With r2SCAN, we obtain for a thin (001)-oriented layer of trititanium pentoxide (roughly 10 Å in thickness, outermost Ti sites occupied by Hf) a work function of 2.39 eV.